Relaxed structures from a DFT study of interstitial Cu at the intrinsic stacking fault on (111) in ZnS (F-43m)

They can include metastable forms and reference structures, such as a clean host or a free molecule. Learned potentials proposed many of the starting structures, and made any amorphous part.

A guest at one site (CuS96Zn96, charge +1), relaxed in r2SCAN:
193
Lattice="11.4345 -6.6017 0 0 13.2034 0 0 0 24.9151" pbc="T T T"
Zn 5.717 -3.301 0
Zn 9.528 -3.301 0
Zn 0 0 -0.002
Zn 3.811 0.001 -0.001
Zn 7.621 0 -0.002
Zn 1.905 3.3 -0.001
Zn 5.716 3.3 -0.001
Zn 9.528 3.301 0
Zn -0.001 6.602 0
Zn 3.811 6.601 -0.002
Zn 7.622 6.602 0
Zn 1.905 9.903 0
S 5.716 -3.301 2.329
S 9.528 -3.301 2.329
S 0 0 2.328
S 3.811 0.001 2.329
S 7.622 0 2.328
S 1.905 3.3 2.329
S 5.716 3.3 2.329
S 9.527 3.301 2.329
S -0.001 6.601 2.329
S 3.811 6.601 2.328
S 7.622 6.601 2.329
S 1.905 9.903 2.329
Zn 7.622 -4.401 3.1
Zn 1.905 -1.1 3.102
Zn 5.716 -1.1 3.102
Zn 9.528 -1.1 3.101
Zn 0 2.201 3.102
Zn 3.811 2.201 3.103
Zn 7.622 2.201 3.102
Zn 1.905 5.501 3.102
Zn 5.716 5.501 3.102
Zn 9.528 5.502 3.101
Zn -0.001 8.802 3.1
Zn 3.811 8.802 3.101
S 7.622 -4.401 5.434
S 1.905 -1.1 5.437
S 5.716 -1.1 5.437
S 9.528 -1.1 5.436
S -0.001 2.201 5.437
S 3.811 2.201 5.438
S 7.622 2.201 5.437
S 1.905 5.501 5.437
S 5.716 5.501 5.437
S 9.528 5.501 5.436
S -0.001 8.802 5.434
S 3.811 8.802 5.436
Zn 9.527 -5.501 6.201
Zn 3.811 -2.201 6.203
Zn 7.622 -2.201 6.201
Zn 11.433 -2.2 6.203
Zn 1.905 1.1 6.203
Zn 5.717 1.1 6.203
Zn 9.529 1.1 6.201
Zn 3.811 4.401 6.203
Zn 7.623 4.401 6.203
Zn 1.904 7.702 6.201
Zn 5.717 7.702 6.201
Zn -0.001 11.002 6.201
S 9.526 -5.501 8.54
S 7.622 -2.203 8.54
S 11.432 -2.2 8.545
S 1.904 1.1 8.545
S 5.717 1.1 8.545
S 9.53 1.101 8.54
S 3.811 4.402 8.545
S 7.624 4.402 8.545
S 1.903 7.703 8.54
S 5.718 7.703 8.54
S -0.001 11.001 8.54
S 3.811 11.001 8.545
Zn 5.718 -3.301 9.311
Zn 9.527 -3.302 9.311
Zn 3.811 -0.002 9.306
Zn 7.627 -0.003 9.302
Zn 1.903 3.302 9.306
Zn 5.719 3.302 9.306
Zn 9.529 3.3 9.311
Zn -0.001 6.603 9.311
Zn 3.811 6.607 9.302
Zn 7.622 6.603 9.311
Zn 11.429 6.599 9.302
Zn 1.903 9.902 9.311
S 5.72 -3.301 11.66
S 9.526 -3.304 11.66
S 3.811 -0.001 11.661
S 7.637 -0.009 11.652
S 1.904 3.301 11.661
S 5.717 3.301 11.661
S 9.529 3.298 11.66
S 0.001 6.604 11.66
S 3.811 6.619 11.652
S 7.62 6.605 11.66
S 11.419 6.593 11.652
S 1.902 9.903 11.66
Zn 7.623 -2.204 12.434
Zn 11.428 -2.197 12.416
Zn 1.881 1.087 12.389
Zn 5.74 1.087 12.389
Zn 9.532 1.101 12.434
Zn 3.811 4.428 12.389
Zn 7.628 4.404 12.416
Zn 11.432 4.397 12.434
Zn 1.902 7.705 12.434
Zn 5.719 7.705 12.434
Zn 9.524 7.703 12.434
Zn 3.811 10.996 12.416
Cu 3.81 2.2 14.701
S 9.53 -5.492 14.783
S 7.613 -2.204 14.783
S 11.386 -2.173 14.767
S 1.864 1.077 14.769
S 5.757 1.077 14.769
S 9.526 1.109 14.783
S 3.811 4.448 14.769
S 7.669 4.428 14.767
S 1.898 7.696 14.783
S 5.723 7.696 14.783
S 3.811 10.948 14.767
S 0.008 11 14.783
Zn 9.509 -3.303 15.584
Zn 3.811 -0.154 15.638
Zn 7.708 -0.049 15.627
Zn 11.426 0.018 15.584
Zn 9.547 3.298 15.584
Zn 1.772 3.378 15.638
Zn 5.849 3.378 15.638
Zn 7.629 6.619 15.584
Zn 11.348 6.552 15.627
Zn 3.811 6.701 15.627
Zn 1.893 9.887 15.584
Zn 5.728 9.887 15.584
S 9.524 -3.298 17.908
S 0.001 0.001 17.928
S 3.811 -0.01 17.928
S 7.621 0.001 17.928
S 11.429 0.002 17.908
S 1.896 3.306 17.928
S 5.725 3.306 17.928
S 9.532 3.304 17.908
S 3.811 6.6 17.928
S 7.627 6.604 17.908
S 1.905 9.898 17.908
S 5.716 9.898 17.908
Zn 7.622 -4.401 18.703
Zn 11.416 -4.398 18.713
Zn 5.722 -1.117 18.713
Zn 9.533 -1.103 18.709
Zn 3.811 2.201 18.694
Zn 7.64 2.204 18.713
Zn 1.893 5.515 18.713
Zn 5.728 5.515 18.713
Zn 9.523 5.498 18.709
Zn -0.001 8.802 18.703
Zn 3.811 8.808 18.709
Zn 1.899 12.086 18.713
S 7.622 -4.401 21.024
S 11.432 -4.401 21.03
S 5.717 -1.102 21.03
S 9.528 -1.101 21.028
S 3.811 2.201 21.015
S 7.624 2.201 21.03
S 1.904 5.503 21.03
S 5.718 5.503 21.03
S 9.527 5.501 21.028
S -0.001 8.802 21.024
S 3.811 8.803 21.028
S 1.904 12.101 21.03
Zn 7.624 -2.203 21.813
Zn 11.433 -2.2 21.815
Zn 1.905 1.1 21.808
Zn 5.716 1.1 21.808
Zn 9.531 1.1 21.813
Zn 3.811 4.401 21.808
Zn 7.623 4.402 21.815
Zn 11.432 4.399 21.813
Zn 1.904 7.704 21.813
Zn 5.717 7.704 21.813
Zn 9.525 7.702 21.813
Zn 3.811 11.002 21.815
S 9.528 -5.502 24.136
S 3.811 -2.2 24.138
S 7.622 -2.201 24.136
S 1.906 1.101 24.133
S 5.716 1.101 24.133
S 9.528 1.1 24.136
S -0.001 4.401 24.138
S 3.811 4.4 24.133
S 7.622 4.401 24.138
S 1.905 7.702 24.136
S 5.716 7.702 24.136
S -0.001 11.003 24.136
